Simulation summary

## BiSnSbO6 (P312)
r2SCAN results
mean LO-phonon energy E_LO: 54 meV
high-frequency relative permittivity used in polaron modelling: 4.68
static dielectric constant used in the polaron calculation: 23.7

## LiCu₂Si₃P₃S₃ (P3₁)
r2SCAN+rVV10 results
ρ_calc: 3.16 g/cm^3
signed distance to the hull of all other phases (positive above): 39 meV/atom
cohesive energy E_c: 4.22 eV atom⁻¹

## La₄Ge₃ (I-43d)
r2SCAN results
ρ_calc: 6.20 g/cm^3
cohesive energy E_c: 4.88 eV atom⁻¹
total density of states (TDOS) at E_F: 0.025 per eV per atom

## vanadium(II) oxide (VO) (Pmmn)
r2SCAN results
modulus of elasticity in shear: 99 GPa
elastic modulus: 252 GPa

## wurtzite-derived beryllium silicon nitride, temperature: 300, bands: hse06, carriers: holes, doping: 19
perturbation theory (r2SCAN) results
ε_∞ (AMSET input): 4.3

## LiHf3N4 (Pm-3m)
r2SCAN results
width of the transparency window above the lowest plasmon: 0.75 eV
width of the spectral range with hyperbolic behavior: 0.00 eV
C* (CIE L*C*h): 28
L* colour parameter: 35
a* (CIE 1976 L*a*b*): -1
yellowness (b*): -28

## α-PbO2-type SnO2 (Pbcn)
an independent-particle absorption spectrum (r2SCAN, shifted to G0W0's gap) results
calculated absorption onset relative to the band gap: 0.13 eV
birefringence at 589 nm: 0.034
n at 589 nm: 1.96
measured: SnO2 (cassiterite (rutile), P42/mnm): size of the birefringence 0.097 (at 589 nm); SnO2 (rutile, P42/mnm): refractive index 1.9968 (tetragonal)

## (01-12)-oriented Bi₄CuSnIr₇Se₁₁ surface (R3)
r2SCAN+rVV10 results
remark: may be polar
surface energy σ: 1.20 J m-2

## Ag₃HgVO₄ (P1)
r2SCAN results
formation energy per atom: -1.18 eV atom⁻¹

## Tc₈GeSi (Amm2)
r2SCAN results
volume per atom: 14.0 Å^3/atom

## (1 1 6)-oriented InAlSb₂ surface (I-42d)
r2SCAN+rVV10 results
surface energy σ: 0.74 J m-2

## (3 1 1)-oriented Y₆Al₂N surface (Fm-3m)
r2SCAN results
workfunction: 3.12 eV

## Ca₃CdO₄ (I4/mmm)
r2SCAN results
ion-clamped dielectric constant: 3.99
frequency of the lowest Γ-point optical mode: 136 1/cm
highest Γ-point phonon frequency including LO–TO splitting: 550 1/cm

## scandium(III) molybdate (Sc₂Mo₃O₁₂) (R-3c), window: 700 1400
r2SCAN results
dominant Raman peak position (700–1400 cm⁻¹ window): 824 1/cm
Raman efficiency of the most intense line between 700 and 1400 cm⁻¹: 226.8 10⁻⁹ per cm and steradian
total Raman scattering efficiency in the 700–1400 cm⁻¹ range (excluding LO modes): 638.6 10⁻⁹ per cm and steradian
area of the most intense Raman band in the 700–1400 cm⁻¹ range as a percentage of the full-spectrum area: 23 %
highest zone-centre vibrational wavenumber excluding the longitudinal-optical (LO) shift: 1005 1/cm

## hexachlorobenzene (perchlorobenzene), (1 0 0)-oriented surface
r2SCAN+rVV10 results
surface energy σ: 0.13 J m-2

## CuSc₂InS₄ (R3m)
TASK results
calculated min. direct gap minus E_g (TASK mGGA): 0.52 eV

## FeZnGaGe (P4₂nm)
HSE06 results
calculated minimum vertical gap between the valence and conduction bands: 0.11 eV

## HgS (C2/c)
r2SCAN results
formation energy per atom: -0.22 eV atom⁻¹
measured: HgS (phase not stated): formation enthalpy -58.2 kJ/mol (298 K)

## (0001)-oriented NaYZn₂Te₄ surface (P-3m1)
r2SCAN+rVV10 results
surface energy σ: 0.47 J m-2

## K₂Hf₃O₆(O₂) (P2₁/m)
an optimally tuned hybrid with spin-orbit coupling results
calculated band gap: 5.82 eV

## Ga₃S₄ (Fd-3m)
r2SCAN results
modulus of elasticity in shear: 26 GPa
elastic modulus: 71 GPa

## VMo₇ (P4/mmm)
r2SCAN results
electrical resistivity of a square nanowire 8 nm wide at 300 K (r2SCAN, with any SOC correction): 15.8 μΩ cm
τ_Drude (300 K, r2SCAN, SOC-corrected where applicable): 14.4 fs
r2SCAN Ziman electron-phonon resistivity at 77 K, SOC-corrected where applicable: 0.62 μΩ cm
plasma energy ħω_p calculated with r2SCAN, including any SOC shift: 7.27 eV
r2SCAN phonon-limited temperature coefficient of resistivity α at 300 K with any correction for spin-orbit coupling: 0.389 % per K
ratio of worst-direction to best-direction resistivity in r2SCAN, after any SOC correction: 1.05

## CaFeO3 (Pnma)
r2SCAN results
bulk modulus: 175 GPa

## LuNi₂Cu₂Be (Cmmm)
r2SCAN results
ρ(300 K) for 8 nm × 8 nm wire from r2SCAN: 16.4 μΩ cm

## ReAlSi (P4/nmm)
HSE06 results
net magnetic moment μ: 0.00 μ_B/atom

## BaCdGeS₄ (Ama2)
r2SCAN+rVV10 results
calculated minimum vertical gap between the valence and conduction bands: 2.73 eV
measured: BaCdGeS4 (orthorhombic, Fdd2): band gap 2.58 eV

## Ti2Te (P4/nmm)
r2SCAN+rVV10 results
net magnetic moment μ: 0.00 μ_B/atom

## (0 3 1)-oriented BaO₃ surface (Aea2)
r2SCAN results
remark: may be polar
surface energy σ: 0.69 J m-2

## ZrRuSi₂ (Cmcm)
r2SCAN results
net magnetic moment μ: 0.00 μ_B/atom

## Ge₂As₂Se (Cmc2₁), temperature: 600, bands: hse06, carriers: electrons, doping: 19
strained cells' levels (r2SCAN, without spin-orbit coupling) results
electron deformation potential: 1.5 eV

## ScHf2Ir2PtSnBiTe (Imm2)
r2SCAN results
net magnetic moment μ: 0.00 μ_B/atom

## YNi₂InO₇ (Imma)
r2SCAN+U results
modulus of elasticity in shear: 116 GPa
elastic modulus: 294 GPa